DFT (r2SCAN) run on Ho2 O4 S1 Si1 in Pbcm, temperature: 600 K finished: lattice thermal conductivity κ_L in the a direction = 1.6 W m⁻¹ K⁻¹, b-axis lattice thermal conductivity = 2.7 W m⁻¹ K⁻¹, κ_L,c = 1.6 W m⁻¹ K⁻¹